(La, W) co-doped monoclinic ZrO2 (P21/c) with 6.25% La and 3.12% W on the cation sites, relaxed lattice parameters and positions (zero stress), one Zr29La2WO64 SQS, no configurational averaging by hybrid DFT (HSE06) (remark: not checked against measurements) => mean electronic dielectric constant 4.51
polar Pca2₁ phase of ZrO2 with 25 cat.% Sn, relaxed lattice parameters and positions (zero stress), one Zr24Sn8O64 SQS, no configurational averaging by DFT (r2SCAN) (remark: not checked against measurements) => mean electronic dielectric constant 4.80
monoclinic (P21/c) ZrO2 with La on 12.5% of the cation sites and Nb on 12.5% of the cation sites, stress-free, one quasi-random Zr24La4Nb4O64 cell by r²SCAN+rVV10 (remark: not checked against measurements) => mean electronic dielectric constant 5.09
ZrO2, tetragonal, S.G. P42/nmc, cation sites 6.25% Ga and 6.25% Nb, relaxed lattice parameters and positions (zero stress), one Zr28Ga2Nb2O64 SQS, no configurational averaging by DFT (PBEsol) (remark: not checked against measurements; the cell is held, and may deform if free) => mean electronic dielectric constant 5.59
polar o-Hf0.5Zr0.5O2 co-doped on the cation sublattice with Y (3.12%) and Ta (3.12%), relaxed lattice parameters and positions (zero stress), one Hf15Zr15YTaO64 SQS, no configurational averaging by DFT (LDA) (remark: not checked against measurements) => mean electronic dielectric constant 5.33
Hf0.5Zr0.5O2 (polar orthorhombic Pca2₁) doped with Sm on 12.5% of the cation sublattice and charge-balanced by vacancies on 3.12% of O sites, relaxed lattice parameters and positions (zero stress), one Hf14Zr14Sm4O62 SQS, no configurational averaging by hybrid DFT (HSE06) (remark: not checked against measurements; the polar phase is strongly distorted) => mean electronic dielectric constant 4.45
polar Pca2₁ phase of Hf0.5Zr0.5O2 with 9.38 cat.% Ge, relaxed lattice parameters and positions (zero stress), one Zr15Hf14Ge3O64 SQS, no configurational averaging by DFT (LDA) (remark: not checked against measurements) => mean electronic dielectric constant 5.27
Ba-doped m-Hf0.5Zr0.5O2 (P21/c), 3.12 cat% Ba, with 1.56% compensating O vacancies, film constrained in plane to the (111) net of the polar phase, biaxially strained by 0%, own lowest-energy orientation, alloy modeled by one Zr16Hf15BaO63 SQS by r²SCAN+rVV10 (remark: not checked against measurements; the monoclinic phase is strongly distorted) => mean electronic dielectric constant 4.69
(Lu, Ta) co-doped monoclinic HfO2 (P21/c) with 12.5% Lu and 12.5% Ta on the cation sites, relaxed lattice parameters and positions (zero stress), one Hf24Lu4Ta4O64 SQS, no configurational averaging by DFT (LDA) (remark: not checked against measurements) => mean electronic dielectric constant 5.08
tetragonal (P42/nmc) Hf0.5Zr0.5O2:In with In at a cation-site fraction of 12.5% and compensating V_O at an O-site fraction of 3.12%, relaxed lattice parameters and positions (zero stress), one Hf14Zr14In4O62 SQS, no configurational averaging by DFT (LDA) (remark: not checked against measurements; the cell is held, and may deform if free) => mean electronic dielectric constant 5.33
polar o-ZrO2 co-doped on the cation sublattice with Gd (3.12%) and Nb (3.12%), relaxed lattice parameters and positions (zero stress), one Zr30GdNbO64 SQS, no configurational averaging by hybrid DFT (HSE06) (remark: not checked against measurements) => mean electronic dielectric constant 4.70
polar Pca2₁ phase of HfO2 with 75 cat.% Zr, relaxed lattice parameters and positions (zero stress), one Zr24Hf8O64 SQS, no configurational averaging by hybrid DFT (HSE06) (remark: not checked against measurements) => mean electronic dielectric constant 4.62
Nd-doped m-Hf0.5Zr0.5O2 (P21/c), 12.5 cat% Nd, with 3.12% compensating O vacancies, relaxed lattice parameters and positions (zero stress), one Hf14Zr14Nd4O62 SQS, no configurational averaging by DFT (LDA) (remark: not checked against measurements) => mean electronic dielectric constant 5.03
Zn-doped m-ZrO2 (P21/c), 9.38 cat% Zn, with 4.69% compensating O vacancies, relaxed lattice parameters and positions (zero stress), one Zr29Zn3O61 SQS, no configurational averaging by DFT (PBEsol) (remark: not checked against measurements) => mean electronic dielectric constant 5.15
tetragonal (P42/nmc) ZrO2 with Al on 3.12% of the cation sites, Sc on 3.12% of the cation sites and compensating vacancies on 1.56% of the O sites, stress-free, one quasi-random Zr30AlScO63 cell by DFT (LDA) (remark: not checked against measurements) => mean electronic dielectric constant 5.51
tetragonal (P42/nmc) ZrO2 with Sc on 6.25% of the cation sites and compensating vacancies on 1.56% of the O sites, clamped to the polar phase's (001) plane at +1% biaxial strain, in its own lowest orientation, one quasi-random Zr30Sc2O63 cell by r²SCAN+rVV10 (remark: not checked against measurements) => mean electronic dielectric constant 5.01